Calculated properties

With r2SCAN+rVV10, we obtain for m-phase Hf₀.₅Zr₀.₅O₂ (P21/c) with a silicon content of 6.25% of all cations (epitaxially strained to the (111) plane of the polar phase at +2% biaxial strain, in its own lowest-energy orientation, single Hf₁₅Zr₁₅Si₂O₆₄ SQS) (remark: not checked against measurements) a shortest lattice parameter of the pseudocubic cell of 4.958 Å, an intermediate pseudocubic lattice parameter of 5.167 Å and a longest pseudocubic lattice constant of 5.263 Å.

With PBE0-D3(BJ)//ωB97X-D3(BJ), we obtain for the gas-phase dissociative ionization e⁻ + Ta(NtBu)(NH2) → Ta(NH2) + NtBu⁺ (rearranged) + 2 e⁻ (remark: not checked against measurements) a thermodynamic threshold (T = 0 K) of 11.72 eV.

With ωB97M-V//r2SCAN+rVV10, we obtain for SiH₃ on H-terminated Si₀.₅Ge₀.₅(100)-(2×1), with one H per dimer atom (adsorbed as the whole molecule, 0.82 per square nanometre) (remark: not checked against measurements; one random arrangement of the alloy; at best metastable, as a reacted form is lower in r2SCAN+rVV10; a bond of the surface opens) a binding energy to the surface (negative if bound) of -1.03 eV.

With r2SCAN+rVV10, we obtain for the reaction Si-H* + Si2Cl6 → Si-Si(SiCl3)Cl2* + HCl (ligand exchange on a hydrogen-ended surface; SiCl3 = trichlorosilyl) on Si(111), with one H on each top Si atom (1.15 nm² cell) (remark: not checked against measurements) an E(pre-reaction complex) − E(surface) − E(gas-phase reactant) of -0.34 eV, a ΔE_rxn (separated reactants → separated products) of 0.55 eV, a ΔE_rxn from separated reactants to products still adsorbed on the surface of 0.35 eV and a ΔE_des (gaseous product) of 0.20 eV.

Calculations on a shorted capacitor of (0001)-oriented wurtzite-type AlN with (001)-oriented, SrO-terminated SrNbO₃ electrodes (8 cation planes thick, cubic perovskite SrNbO3 strained to fit the film, abrupt single-domain model, planes counted from the interface that the polarization points away from) with r2SCAN+rVV10 (remark: not checked against measurements; the electrode is strained by up to 5.7%; an electrode reconstructed) yield an out-of-plane polar cation–anion displacement in cation layer 7 of 0.54 Å and an out-of-plane polar cation–anion displacement in cation layer 8 of 0.49 Å.

With scalar-relativistic PBE0, we obtain for a two-atom system of uncharged He and Pt in free space (lowest electronic state found, head-on collision, vs. center-of-mass energy) (remark: not checked against measurements; lacks spin-orbit coupling, which matters here) a classical turning point at 1 eV of 1.480 Å, a classical turning point at 3 eV of 1.285 Å, a classical turning point at 10 eV of 1.080 Å, a classical turning point at 30 eV of 0.882 Å and a classical turning point at 100 eV of 0.660 Å.

Calculations on monoclinic (P21/c) ZrO2 with Lu on 18.8% of the cation sites and compensating vacancies on 4.69% of the O sites (stress-free, one quasi-random Zr26Lu6O61 cell) with r2SCAN+rVV10 (remark: not checked against measurements; the monoclinic phase is strongly distorted) yield a shortest lattice parameter of the pseudocubic cell of 5.187 Å, an intermediate pseudocubic lattice parameter of 5.188 Å and a longest pseudocubic lattice constant of 5.325 Å.

Calculations on the gas-phase ligand exchange Ru(EtCp)2 + AlCl3 → Ru(EtCp)Cl + Al(EtCp)Cl2 with PBE0-D3(BJ)//ωB97X-D3(BJ) (remark: not checked against measurements) yield an enthalpy of reaction at 298 K of 230.4 kJ mol⁻¹.

Calculations on the reaction Ru(EtCp)2* → Ru(cyclo[C(CHCH3)CHCHCHCH])(EtCp)* + H* on Ru(0001) precovered with 10.1 H per nm² (slab area 1.59 × 10⁻¹⁴ cm² per cell) with optB88-vdW//rev-vdW-DF2 (remark: the same calculation in rev-vdW-DF2 missed its lab check on clean surfaces' barriers; the search may have missed a lower arrangement of the layer; any barrier to entering the layer is left out) yield a transition-state energy referenced to the vapour-phase reactant of -0.66 eV.

Calculations on a bilayer of H-MoSTe (S-Mo-Te from the bottom) on MoSe2 midway between AbA BaB and AbA CbC stacking (site letters run upward, cations lowercase and anions uppercase, layers constrained to equal in-plane lattice constants) with HSE06-D3(BJ) on r2SCAN+rVV10 geometries (remark: not checked against measurements; sensitive to the layer spacing, which this method didn't relax) yield an energy relative to AbA BaB stacking of 26.45 meV per unit cell.

With one-shot HSE06 on r2SCAN+rVV10 orbitals and geometries, we obtain for a free-standing HfO₂ slab (parent phase: antipolar orthorhombic Pbca, orientation: (010), cation layers: 6) (indices based on a 10.0 × 5.2 × 5.0 Å unit cell, -1.5% in-plane biaxial strain, no adsorbates) (remark: this method missed its lab check; the k-mesh can miss a band edge) a mean bulk-based ionization potential (IP) of the top and bottom surfaces of 9.29 eV.

Calculations on a freestanding 0.46-nm-thick (100)-oriented thin film of ZrN (zirconium nitride) (Fm-3m) (2-monolayer film, J ∥ [011], 300 K) with DFT-r2SCAN (remark: not checked against measurements) yield a ballistic conductance per unit width G/W of 7.85 G₀/nm, a Sharvin conductance per unit area of 1.33 ×10¹⁵ S/m², a ballistic conductance per unit area relative to bulk of 1.18 and a bulk-normalized conductivity (CRTA, same τ as bulk) of 0.940.